Computed values

When Ge at the Σ9 (114)[1-10] symmetric tilt grain boundary in bcc Mo (one solute atom per 0.84 nm²) is calculated with RPBE (remark: the same calculation in r2SCAN missed its lab check), the minimum segregation energy over all sites, relative to a substitutional site in bulk Mo (negative if bound) is -1.02 eV.

When Co at the Mo(001)/TiN(001) coincidence interface (solute on an Mo site 1.7 Å from the interface, one per 0.79 nm², 8:9 cell match, 45° rotation, TiN strain -0.7% and -0.7%) is calculated with DFT (r2SCAN) (remark: not checked against measurements; an idealized interface, with no sites tried inside the TiN), the ΔE_seg (bulk Mo substitutional reference, negative = exothermic segregation) is -0.47 eV.